Calculated properties

Crystal  System  Method  Remark  Result
Nb solute at the Ru(0001)∥bcc-Ta(110) CSL interface  most favourable solute site, one atom per 0.76 nm² of interface, 6:5 surface-cell matching, twisted by 19.5°, Ta lattice strained 0.2% and -1.8%  r²SCAN  an idealized interface, with no sites tried inside the Ta  minimum Nb-Ru distance from the solute 2.64 Å; Bader charge on the Nb solute atom 1.32 e; Hirshfeld spin moment of the Nb solute 0.00 μB; atomic volume of the Nb solute (Voronoi) 14.0 Å³
Nb at the (21-31) twin boundary in hcp Ru  solute at its minimum-energy site, area per solute 0.93 nm²  r²SCAN  -  minimum Nb-Ru distance from the solute 2.51 Å; Bader charge on the Nb solute atom 1.33 e; atomic volume of the Nb solute (Voronoi) 16.5 Å³